Computed values

MACE-MPA-0 (machine-learned potential) run on InGa2Al2N5 (space group R3m), neutral Cu interstitial, 30-atom cell, from the pure elements finished: defect formation energy = 3.7 eV
PBEsol run on PbSi2C3 (space group P63mc), neutral Si-on-Pb antisite, 36-atom cell, from the pure elements finished: defect formation energy = -4.7 eV
LDA run on Ge3Si3N8 (space group P-6), neutral Ge-on-Si antisite defect, relative to the pure elements, supercell of 28 atoms (remark: doubtful: it includes the strain energy of another functional's geometry) finished: defect formation energy = 2.6 eV
revPBE run on MoSi2C3 (space group P3m1), neutral C monovacancy (site 2 of 6), relative to the pure elements, supercell of 48 atoms (remark: doubtful: it includes the strain energy of another functional's geometry) finished: defect formation energy = 3.3 eV
PBEsol run on YSc3InN5 (space group Cm), neutral Sc vacancy (site 2 of 3), 30-atom cell, from the pure elements finished: defect formation energy = 9.4 eV
PET-OMat-S (machine-learned potential) run on GaSe, neutral Ga monovacancy (site 1 of 3) in a sheet, in the gallium-rich limit, using a cell of 36 atoms finished: defect formation energy = 1.7 eV
PBEsol run on Re2C (space group P63/mmc), neutral Re vacancy, 24-atom cell, C-rich (remark: doubtful: it includes the strain energy of another functional's geometry) finished: defect formation energy = 4.8 eV
r2SCAN+D3(BJ) run on LaYO3 (space group R32), neutral O monovacancy (site 1 of 2), relative to the pure elements, supercell of 40 atoms finished: defect formation energy = 7.1 eV